Formula & System & Functional & Remark & Fermi energy relative to the Si VBM at which charge states +1 and -1 are equally stable [eV] \\
\hline
regular Si-Si bond with added OH near the interface of Si4O5N2 on Si(001) & at a depth of 1.0 Å in the Si from interface 1 & HISS & one site in one model; a lower structure may be missing; the defect moves or rebonds away from this site; the same calculation in HSE06 missed its lab check & 1.22 \\